[r2SCAN meta-GGA] Ga2 Hf1 Pd4 Zr1 [P-6m2]: Bader volume averaged over Hf sites = 14.0 Å^3, Bader volume averaged over Zr sites = 14.1 Å^3, Bader volume averaged over Pd sites = 19.5 Å^3, Bader volume averaged over Ga sites = 14.6 Å^3